{"compound": "CH2NC(CH3)NC* + O* → CHNC(CH3)NC* + OH* step on the (10-15) surface of Ru", "method": "r²SCAN+rVV10//rev-vdW-DF2", "remark": "not checked against measurements", "reaction energy for separately adsorbed reactants and products [eV]": 0.14}